DFT results

Cu [Fm-3m], Zr-Cl pair (Zr on Cu's site and Cl on Cu's site), 108-site supercell / r2SCAN meta-GGA (remark: this method missed its lab check on indium's pairs in Cu and Ag) / binding energy E$_{b}$ in the most energetically favorable arrangement identified (positive values indicate attraction) 0.348 eV
single Cs atom on freestanding 1T-PtSe$_{2}$ monolayer with two Se vacancies at nearest sites on opposite faces / RPBE on r2SCAN+rVV10 geometries (remark: the same calculation in r2SCAN+rVV10 missed its lab check) / binding energy at the most stable site, relative to the free atom (positive = bound) 2.53 eV / relative energy of the permeation transition state (reference: isolated atom) 1.25 eV / energy of the lowest-energy site referenced to the adatom on the pristine sheet -0.98 eV / energy relative to an adatom on the pristine sheet at the transition state for passing through 2.80 eV